First-principles data

compound & case & theory & density of states within about 0.2 eV of the Fermi energy [states/eV per atom] & average Fermi velocity [10⁵ m/s] & E$_{strained}$ − E$_{unstrained}$ [meV atom⁻¹] & avg. in-plane stress (+ = tension) [GPa] \\
\hline
CuAu-type MgIn & (110) in-plane biaxial strain of -1% & AM05 & 0.387 & 13.14 & 1.510 & -1.012 \\
1T-titanium(IV) selenide & (0001) in-plane biaxial strain of -1.5% & DFT (LDA) & 0.337 & 4.550 & 4.224 & -2.258 \\